Calculated properties

At the DFT (r2SCAN) level, UWO₆ (#148) shows a formation energy of -2.7 eV/atom. According to r2SCAN+rVV10, Cs2ThBr6 (Fm-3m) has a formation energy of -2.1 eV/atom. At the r2SCAN+U level, FeO(OH) (Cc) shows a formation energy of -1.3 eV/atom. When FeO(OH) (goethite, Pnma) is measured, the formation enthalpy is -558.98 kJ/mol (298 K). At the r2SCAN+rVV10 level, Mg5SiAs2 (I-4m2) shows a formation energy of -0.5 eV/atom. At the r2SCAN+U+rVV10 level, MgTiTeCl₃ (#156) shows a formation energy of -1.7 eV/atom. According to r2SCAN+rVV10, CsRb₂Au₂Br (#63) has a formation energy of -0.8 eV/atom. According to r2SCAN+U, Cs2Co2O5 (P-43m) has a formation energy of -1.1 eV/atom. At the r2SCAN+U level, CoSi₂O₅ (#7) shows a formation energy of -2.6 eV/atom. According to r2SCAN+rVV10, BiSiS₃ (#14) has a formation energy of -0.6 eV/atom. According to DFT (r2SCAN), Cu3Rh4O8 (C2/m) has a formation energy of -0.8 eV/atom. At the DFT (PBE) level, MnHfTa₂O₆ (#1) shows a formation energy of -2.3 eV/atom. According to DFT (r2SCAN), Rb2Y2SnS6 (P-31m) has a formation energy of -1.7 eV/atom. According to DFT (r2SCAN), lead manganite (#221) has a formation energy of -1.6 eV/atom. According to r2SCAN+rVV10, Zr2IBr2Cl3 (Amm2) has a formation energy of -1.8 eV/atom. According to DFT (r2SCAN), half-doped lanthanum strontium manganite (#155) has a formation energy of -2.8 eV/atom. At the DFT (PBE) level, Gd₄O₅Se (#164) shows a formation energy of -3.2 eV/atom. According to DFT (r2SCAN), YIn₂ (#194) has a formation energy of -0.5 eV/atom. According to r2SCAN+rVV10, K₂Ag₃I₅ (#156) has a formation energy of -0.8 eV/atom. At the DFT (r2SCAN) level, Sr₂HfTiO₆ (#87) shows a formation energy of -3.5 eV/atom. At the r2SCAN+U level, FeVO(PO₄) (#2) shows a formation energy of -2.3 eV/atom. At the r2SCAN+rVV10 level, RbLa₂CuS₆ (#12) shows a formation energy of -1.6 eV/atom. According to DFT (PBE), SrCrHO₂ (#20) has a formation energy of -1.8 eV/atom. According to DFT (r2SCAN), Fe₄RhPd₃ (#12) has a formation energy of -0.1 eV/atom. According to DFT (PBE), double perovskite yttrium nickel manganite has a formation energy of -2.5 eV/atom. At the DFT (r2SCAN) level, GdYMg2Au4 (P4/mmm) shows a formation energy of -0.8 eV/atom. At the DFT (r2SCAN) level, Mn₂SbO₆ (#136) shows a formation energy of -1.9 eV/atom. At the DFT (r2SCAN) level, ZrCu₄Zn (#216) shows a formation energy of -0.2 eV/atom. At the DFT (PBE) level, LuAsS (#62) shows a formation energy of -1.5 eV/atom. According to r2SCAN+U, LaFeRuO₆ (#11) has a formation energy of -2.0 eV/atom. According to hybrid DFT (HSE06), AgBiO₂ (#15) has a formation energy of -0.7 eV/atom. At the DFT (r2SCAN) level, KCuMnS₃ (#63) shows a formation energy of -0.9 eV/atom. According to r2SCANh, Ag₂MnTe₂ (#9) has a formation energy of -0.4 eV/atom.